DFT results

We ran rev-vdW-DF2//r2SCAN+rVV10 on (ethylcyclopentadienyl)(pyrrolyl)ruthenium adsorbed on a full inhibitor layer of aniline (bound by aniline → C6H6N* + ½ H2; 4.5 per nm²) on clean (100) surface of TiN (supercell area of 1.78 nm²) (remark: not checked against measurements; its electronic state is in doubt) and found that its non-dissociative adsorption energy (negative if bound) is -0.53 eV.
When H2 adsorbed on a-SiO2 (4.1 OH/nm²) bearing O-WCl4* from O-H* + WCl5 → O-WCl4* + HCl (supercell area of 1.45 nm²) is calculated with HSE06-D3(BJ)//r2SCAN+rVV10 (remark: not checked against measurements; one patch of a glass that a learned potential made; the precursor's own reaction is doubtful; the slab has a lower form), the non-dissociative adsorption energy (negative if bound) is -0.08 eV.